Computed values

With HSE, we obtain for a missing Si atom near the interface of SiO₂ with Si(001) (model 3) (2.0 Å deep on the Si side of interface 2, 4 Si bonds at the site) (remark: one site in one model; the defect moves or rebonds away from this site) a total spin magnetic moment (q = -1) of 1 μ_B, a d_min(Si–Si) across the vacancy, q = -1 of 2.39 angstrom and a highest Hirshfeld atomic spin density, on Si, q = -1 of 0.50 μ_B. With HSE, we obtain for O on Te's site beside a vacancy of Te in the same plane in free-standing monolayer 2H-MoTe2 (remark: such sites, shapes and spins missed their lab check) a μ_spin, net, at charge +1 of 1 μ_B, a minimum O–Mo distance for defect charge +1 of 2.00 angstrom, a net Bader charge of O in the +1 charge state of -1.12 e, a μ_spin, net, at charge 0 of 0.0 μ_B, a minimum O–Mo distance for defect charge 0 of 2.02 angstrom and a net Bader charge of O in the 0 charge state of -1.13 e. Calculations on a near-interface Al dangling bond with three N back bonds for Si₃N₄ on polar-oriented Al₀.₂₅Ga₀.₇₅N (0.7 Å inside Al₀.₂₅Ga₀.₇₅N from interface 1, where its (0001) metal face meets Si₃N₄) with HSE (remark: one site in one model) yield a total spin magnetic moment (q = -1) of 0.00 μ_B, a shortest bond length of the Al atom, to N, charge state -1 of 1.983 angstrom and an IAO charge of the Al atom, charge state -1 of 0.45 e. Calculations on oxygen vacancy near the interface of silicon (001) with Al₂O₃ (depth 4.3 Å in a-Al₂O₃ from interface 1, top Si(001) face/Al₂O₃, site bound to 3 Al) with HSE (remark: one site in one model) yield a total spin magnetic moment (q = +1) of 1 μ_B, a d_min(Al–Al) across the vacancy, q = +1 of 3.41 angstrom and a highest Hirshfeld atomic spin density, on Al, q = +1 of 0.41 μ_B. Calculations on one NO molecule on free-standing monolayer h-BN with a four-atom hole (one N and its three neighbours) whose 6 rim atoms are replaced by O (in its physisorption well on the way out) with HSE06-D3(BJ) on r²SCAN+rVV10 geometries yield a total spin magnetic moment of 1 μ_B and a calculated E_gap(Γ) for a sheet supercell of 68 atoms of 2.78 eV. Calculations on an O vacancy near the monoclinic-ZrO₂(001)/amorphous-SiO₂ interface (in monoclinic ZrO₂, 1.5 Å from interface 1, at a 3-Zr coordinated site) with HSE (remark: one site in one model) yield a total spin magnetic moment (q = +1) of 1 μ_B, a d_min(Zr–Zr) across the vacancy, q = +1 of 3.52 angstrom and a highest Hirshfeld atomic spin density, on Zr, q = +1 of 0.37 μ_B. Calculations on an O vacancy near the interface of a-Al₂O₃ on In₂O₃(001) in the bixbyite (Ia-3) structure (0.1 Å from interface 1 in a-Al₂O₃, coordinated by 2 Al and 2 In) with HSE (remark: one site in one model) yield a total spin magnetic moment (q = +2) of 0.00 μ_B and a shortest Al–In separation across the vacancy, charge state +2 of 3.32 angstrom. With r²SCAN, we obtain for Na dissolved interstitially in a-Si:H with 10% H (q = +1, average of the lowest-energy sites of the cells) (remark: a learned potential made the glass) a total magnetic moment of 0 μ_B.